Computed values

r2SCAN+rVV10 gives O5 V2 [No. 62] a highest mode slope of 1.5 cm-1/GPa, a highest mode Gruneisen parameter of 0.06, a least Gruneisen parameter of modes from 50 cm-1 of -1.2 and a bulk modulus of 43 GPa. Experimentally, O5 V2 (Pmmn) has a bulk modulus of 50 GPa.
r2SCAN predicts that MoNi4 [I4/m] has a highest mode slope of 2.5 cm-1/GPa, a highest mode Gruneisen parameter of 2.42, a least Gruneisen parameter of modes from 50 cm-1 of 1.54 and a bulk modulus of 248 GPa.
r2SCAN predicts that Al4 C4 Zr1 [No. 164] has a highest mode slope of 5.8 cm-1/GPa, a highest mode Gruneisen parameter of 1.23, a least Gruneisen parameter of modes from 50 cm-1 of 0.3 and a bulk modulus of 185 GPa.
r2SCAN predicts that Lu1 Sn2 [No. 63] has a highest mode slope of 3.5 cm-1/GPa, a highest mode Gruneisen parameter of 1.40, a least Gruneisen parameter of modes from 50 cm-1 of 1.4 and a bulk modulus of 65 GPa.
r2SCAN gives cation-ordered rock-salt Li3NbO4 a highest mode slope of 4.3 cm-1/GPa, a highest mode Gruneisen parameter of 0.54, a least Gruneisen parameter of modes from 50 cm-1 of 0.39 and a bulk modulus of 104 GPa.
r2SCAN gives N4 Sr3 W1 [No. 31] a highest mode slope of 5.0 cm-1/GPa, a highest mode Gruneisen parameter of 0.42, a least Gruneisen parameter of modes from 50 cm-1 of -2.3 and a bulk modulus of 74 GPa.
r2SCAN predicts that tetragonal Ta5Si3 has a highest mode slope of 2.7 cm-1/GPa, a highest mode Gruneisen parameter of 1.45, a least Gruneisen parameter of modes from 50 cm-1 of 1.1 and a bulk modulus of 223 GPa.
r2SCAN gives Cd2 Mg1 S3 [No. 44] a highest mode slope of 9.4 cm-1/GPa, a highest mode Gruneisen parameter of 1.68, a least Gruneisen parameter of modes from 50 cm-1 of -1.7 and a bulk modulus of 60 GPa.